With PET-MAD-S 1.6 (machine-learned potential), we obtain for Cs$_2$TeICl$_5$ [I4mm] (remark: doubtful: the cell and its end members may not have kept one structure) an enthalpy of mixing ΔH$_{mix}$ from the Fm$\bar{3}$m end members Cs$_2$TeI$_6$ and Cs$_2$TeCl$_6$ of 15.11 meV/atom.